Computed values

Calculations on AgAu2Co (C2/m, no. 12) with GGA-PBEsol yield a near-Fermi-level density of states (DOS, window half-width ≈ 0.2 eV) of 1.015 states/eV per atom, an average Fermi velocity of 2.765 10⁵ m/s, a degree of spin polarisation around E_F of -70.59 % and a largest single-site spin moment (m_max) of 1.750 μ_B.

Calculations on VWN2 (R-3m) (at 5 GPa) with GGA-PBEsol (remark: doubtful) yield a near-Fermi-level density of states (DOS, window half-width ≈ 0.2 eV) of 0.734 states/eV per atom and an average Fermi velocity of 3.850 10⁵ m/s.